Calculations on B₃Ga₂N₄P (Imm2) (keeping the Al₂B₃N₄P lattice) with GGA-PBEsol yield a hole conductivity effective mass (directional harmonic mean) of 0.372 m0.
With GGA-PBE, we obtain for Ga₅N₆Sc (R3) a hole conductivity effective mass (directional harmonic mean) of 0.550 m0.
With LAK, we obtain for CaMg2PBi (P3m1) (+1.2% biaxial strain in the (11-20) plane) a hole conductivity effective mass (directional harmonic mean) of 0.218 m0, an energy difference ΔE with respect to the unstrained lattice of 2.138 meV per atom and an average of the two in-plane principal stresses (tension taken as positive) of 1.052 GPa.
With PBE+D3(BJ), we obtain for ordered AlAs₀.₂₅P₀.₇₅ (P4̄3m) a hole conductivity effective mass (directional harmonic mean) of 0.321 m0, a VRH shear modulus G of 47.11 GPa, a VRH-averaged elastic modulus E of 118.9 GPa, an elastic constant C11 of 125.6 GPa and an elastic constant C12 of 62.20 GPa.
Calculations on CdMg₂Te₅Zn₂ (Imm2) with r2SCAN+D3(BJ)-ATM yield a hole conductivity effective mass (directional harmonic mean) of 0.383 m0.
With PW91, we obtain for LaYAl2O6 (Fm-3m) a hole conductivity effective mass (directional harmonic mean) of 0.805 m0.
With GGA-PBEsol, we obtain for O₆ScY₃ (P3̄m1) (remark: doubtful) a hole conductivity effective mass (directional harmonic mean) of 2.323 m0.
With DFT-LDA, we obtain for BaSrZr2O6 (Fm-3m) (-1.6% biaxial strain in the (001) plane) (remark: doubtful) a hole conductivity effective mass (directional harmonic mean) of 1.193 m0.
With GGA-PBE, we obtain for ordered Sn₀.₂₅Ge₀.₇₅O₂ (Cmmm) ([001] axis strained uniaxially by -1.5%) a hole conductivity effective mass (directional harmonic mean) of 1.430 m0, an energy difference ΔE with respect to the unstrained lattice of 2.721 meV per atom and a uniaxial stress (tension positive) of -5.496 GPa.
With GGA-PBEsol, we obtain for ScAlO₃ (scandium aluminate) (C2/m) (remark: doubtful) a hole conductivity effective mass (directional harmonic mean) of 2.197 m0.
With GGA-PBEsol, we obtain for cubic perovskite yttrium orthoaluminate a hole conductivity effective mass (directional harmonic mean) of 0.725 m0, a VRH shear modulus G of 148.2 GPa, a VRH-averaged elastic modulus E of 362.0 GPa, a structural energy difference relative to the R3̄c form of 102.4 meV per atom and a Hill-averaged Poisson ratio of 0.221.
Calculations on a two-dimensional crystal of Ge₅Se₃SnTe₃ with r2SCAN meta-GGA yield a hole conductivity effective mass (directional harmonic mean) of 0.336 m0.